Simulation summary

transition-state theory on HSE06-D3(BJ)//r²SCAN+rVV10 run on OH-terminated amorphous HfO2 (6.7 OH nm⁻²), reaction HCOOH → O2CH* + H* (by O-H scission), 1.19 nm² surface unit cell, gas-phase pressure of 10 Pa (remark: r2SCAN+rVV10 missed its lab check on sticking probabilities; one patch of a glass that a learned potential made; the saddle may be that of another motion; with estimated vibrations) finished: common logarithm of the forward reaction rate coefficient (per second, from the adsorbed state) at 250 °C = 9.9
transition-state theory on rev-vdW-DF2//r²SCAN+rVV10 run on bare Mo(110), reaction MoCl5 → MoCl4* + Cl* at a full inhibitor layer of HCOOH (bound by HCOOH → CHO2* + ½ H2; 7.2 per nm²), less one molecule per cell,, 1.54 nm² cell, gas at 10 Pa (remark: not checked against measurements; from a constrained structure, not a true saddle; the inhibitors move aside, over an unknown barrier; with estimated vibrations) finished: common logarithm of the forward reaction rate coefficient (per second, from the adsorbed state) at 400 °C = 6.4
transition-state theory on HSE06-D3(BJ)//r²SCAN+rVV10 run on OH-terminated amorphous TiO2 (4.1 OH nm⁻²), reaction [C5H5N]H* + Ru(EtCp)2 → [C5H5N]Ru(EtCp)* + EtCpH (Ru(EtCp)2 = bis(ethylcyclopentadienyl)ruthenium) at a full inhibitor layer of pyridine (bound by pyridine + H* → C5H6N*; 1.4 per nm²), 1.46 nm² surface unit cell, gas-phase pressure of 10 Pa (remark: not checked against measurements; one patch of a glass that a learned potential made; the reference layer relaxed to a lower form; with estimated vibrations) finished: common logarithm of the forward reaction rate coefficient (per second, from the adsorbed state) at 250 °C = -15.1
transition-state theory on rev-vdW-DF2//r²SCAN+rVV10 run on a-Si3N4 with 4.3 NH2/nm² and 4.3 NH/nm², reaction [CHO2]* + MoCl5 → Cl* + [CHO2]MoCl4 at a full inhibitor layer of HCOOH (bound by HCOOH + NH2* → CHO2* + NH3; 4.3 per nm²), 1.16 nm² surface unit cell, gas-phase pressure of 10 Pa (remark: not checked against measurements; its edge-sharing tetrahedra may be unusually reactive; one patch of a glass that a learned potential made; the slab has a lower form; with estimated vibrations) finished: common logarithm of the forward reaction rate coefficient (per second, from the adsorbed state) at 400 °C = -3.2
transition-state theory on HSE06-D3(BJ)//r²SCAN+rVV10 run on NH2/OH/NH-terminated amorphous Si2N2O (1.7, 3.4 and 3.4 groups/nm², respectively), reaction N-H* + PH2(tBu) → N-PH2* + isobutane (PH2(tBu) = (tert-butyl)phosphine), 1.18 nm² surface unit cell, gas-phase pressure of 10 Pa (remark: r2SCAN+rVV10 missed its lab check on sticking probabilities; its edge-sharing tetrahedra may be unusually reactive; one patch of a glass that a learned potential made; the slab has a lower form; with estimated vibrations) finished: common logarithm of the forward reaction rate coefficient (per second, from the adsorbed state) at 250 °C = -19.0
transition-state theory on optB88-vdW//r²SCAN+rVV10 run on clean Ru(0001) surface, reaction [C5H5N]* + Ru(chd)(CO)3 → [C5H5N]Ru(chd)(CO)2* + CO (Ru(chd)(CO)3 = tricarbonyl(1,3-cyclohexadiene)ruthenium) at a full inhibitor layer of pyridine (bound by pyridine → pyridine*; 2.5 per nm²), 1.57 nm² surface unit cell, gas-phase pressure of 10 Pa (remark: not checked against measurements; with estimated vibrations) finished: common logarithm of the forward reaction rate coefficient (per second, from the adsorbed state) at 250 °C = -4.8
transition-state theory on ωB97M-V//r²SCAN+rVV10 run on amorphous Al2O3 with 7.2 OH per nm², reaction O-H* + Mo(MeCp)(CO)2(NO) → O-Mo(CO)2(NO)* + MeCpH (Mo(MeCp)(CO)2(NO) = dicarbonyl(methylcyclopentadienyl)(nitrosyl)molybdenum) at a full inhibitor layer of bis(dimethylamino)dimethylsilane (bound by SiMe2(NMe2)2 + H* → SiC4H12N* + C2H7N; 1.8 per nm²), 1.11 nm² cell, gas at 10 Pa (remark: not checked against measurements; an unconfirmed saddle; one patch of a glass that a learned potential made; the slab has a lower form; with estimated vibrations) finished: common logarithm of the forward reaction rate coefficient (per second, from the adsorbed state) at 250 °C = -11.4
transition-state theory on optB88-vdW//r²SCAN+rVV10 run on OH-terminated amorphous SiO2 (4.1 OH nm⁻²), reaction O-H* + RuO4 → O-RuO3(OH)* at a full inhibitor layer of 2,2,6,6-tetramethyl-3,5-heptanedione (enol) (bound by Hthd + OH* → C11H19O2* + H2O; 1.4 per nm²), 1.45 nm² surface unit cell, gas-phase pressure of 10 Pa (remark: not checked against measurements; one patch of a glass that a learned potential made; the reference layer relaxed to a lower form; the slab has a lower form; with estimated vibrations) finished: common logarithm of the forward reaction rate coefficient (per second, from the adsorbed state) at 250 °C = -1.1
transition-state theory on optB88-vdW//r²SCAN+rVV10 run on amorphous MoO3 with 4.1 OH/nm² (model of the native oxide on Mo), reaction OH* + BuSH → SBu* + H2O (BuSH = butanethiol), 1.46 nm² surface unit cell, gas-phase pressure of 10 Pa (remark: r2SCAN+rVV10 missed its lab check on sticking probabilities; one patch of a glass that a learned potential made; with estimated vibrations) finished: common logarithm of the forward reaction rate coefficient (per second, from the adsorbed state) at 250 °C = 4.2
transition-state theory on rev-vdW-DF2//r²SCAN+rVV10 run on clean Cu(111) surface, reaction SiMe2(NMe2)2 → SiMe2(NMe2)* + NMe2* (SiMe2(NMe2)2 = bis(dimethylamino)dimethylsilane), 0.88 nm² surface unit cell, gas-phase pressure of 10 Pa (remark: this method missed its lab check on sticking probabilities; a lower path may exist; crowded by its periodic images; with estimated vibrations) finished: common logarithm of the forward reaction rate coefficient (per second, from the adsorbed state) at 250 °C = -1.0
transition-state theory on rev-vdW-DF2//r²SCAN+rVV10 run on bare TiN(100), reaction [C6H13S]* + Ru(EtCp)2 → EtCp* + [C6H13S]Ru(EtCp) (Ru(EtCp)2 = bis(ethylcyclopentadienyl)ruthenium) at a full inhibitor layer of hexanethiol (bound by HexSH → C6H13S* + ½ H2; 5.6 per nm²), less one molecule per cell,, 1.78 nm² cell, gas at 10 Pa (remark: not checked against measurements; from a constrained structure, not a true saddle; with estimated vibrations) finished: common logarithm of the forward reaction rate coefficient (per second, from the adsorbed state) at 250 °C = -44.7
transition-state theory on rev-vdW-DF2//r²SCAN+rVV10 run on amorphous Ta2O5 with 4.7 OH per nm², reaction O-H* + MoO2Cl2 → O-MoOCl2(OH)* at a full inhibitor layer of acetic acid (bound by AcOH + OH* → C2H3O2* + H2O; 3.9 per nm²), less one molecule per cell,, 1.27 nm² cell, gas at 10 Pa (remark: not checked against measurements; from a constrained structure, not a true saddle; one patch of a glass that a learned potential made; the slab has a lower form; with estimated vibrations) finished: common logarithm of the forward reaction rate coefficient (per second, from the adsorbed state) at 400 °C = 1.9
transition-state theory on HSE06-D3(BJ)//r²SCAN+rVV10 run on hydroxylated m-ZrO2(-111), bridging OH coverage 4.5 nm⁻², reaction Ru(EtCp)2 → Ru(EtCp)* + EtCp* (Ru(EtCp)2 = bis(ethylcyclopentadienyl)ruthenium), 1.33 nm² surface unit cell, gas-phase pressure of 10 Pa (remark: r2SCAN+rVV10 missed its lab check on sticking probabilities; the saddle may be that of another motion; with estimated vibrations) finished: common logarithm of the forward reaction rate coefficient (per second, from the adsorbed state) at 250 °C = -11.4
transition-state theory on optB88-vdW//r²SCAN+rVV10 run on Si(100)-(2×1), with one H on each dimer atom, reaction MoOF4 → MoOF3* + F* (opening one of the surface's Si-Si bonds), 1.18 nm² cell, gas at 10 Pa (remark: r2SCAN+rVV10 missed its lab check on sticking probabilities; a lower path may exist; a spin crossing wasn't calculated; a structure isn't fully relaxed; an electron probably moves on adsorption; with estimated vibrations) finished: common logarithm of the forward reaction rate coefficient (per second, from the adsorbed state) at 250 °C = 1.0
transition-state theory on HSE06-D3(BJ)//r²SCAN+rVV10 run on Si0.5Ge0.5(100)-(2×1), with one H on each dimer atom, reaction Si-H* + PCl3 → Si-Cl* + PHCl2, 1.22 nm² cell, gas at 10 Pa (remark: r2SCAN+rVV10 missed its lab check on sticking probabilities; one random arrangement of the alloy; the saddle covers only part of the step; with estimated vibrations) finished: common logarithm of the forward reaction rate coefficient (per second, from the adsorbed state) at 250 °C = -1.1
transition-state theory on rev-vdW-DF2//r²SCAN+rVV10 run on clean W(110) surface, reaction Mo(cht)(CO)3 → C10H7MoO3* + H* (by C-H scission; Mo(cht)(CO)3 = tricarbonyl(cycloheptatriene)molybdenum) at a full inhibitor layer of acetic acid (bound by AcOH → C2H3O2* + ½ H2; 7.4 per nm²), 1.48 nm² surface unit cell, gas-phase pressure of 10 Pa (remark: not checked against measurements; from a constrained structure, not a true saddle; the inhibitors move aside, over an unknown barrier; with estimated vibrations) finished: common logarithm of the forward reaction rate coefficient (per second, from the adsorbed state) at 250 °C = -59.6